Crystal	Case	Theory	Remark	Quadrupole coupling C_Q of ²H [MHz]	Field-gradient asymmetry η
amorphous InGaZnO₄	H atom (of a hydroxyl; nearest O at 0.972 and 2.23 Å; its O has Zn at 1.99 Å (which has 4 O), Zn at 2.00 Å (4 O), In at 2.32 Å (4 O)) at interstitial H (charge -1; as a hydroxyl; nearest metals Zn at 2.3 Å, Zn at 2.5 Å, Zn at 2.6 Å, In at 2.7 Å and Ga at 3.3 Å)	HSE06 on r2SCAN geometries	such values missed their lab check, which had only other elements; a learned potential made the glass; it may ionize in a larger cell; metals trap two of the electrons, and in HSE06 such forms are almost never as stable as charge +1	0.287	0.03